Calculated properties

With MACE-MPA-0 (machine-learned potential), we obtain for C15 LaPt2 [Fd-3m] a lowest zone-centre optic mode frequency (negative when imaginary) of 63.64 cm-1.

With vdW-DF2, we obtain for KSrP (potassium strontium phosphide) [F-43m] a lowest zone-centre optic mode frequency (negative when imaginary) of 129.1 cm-1.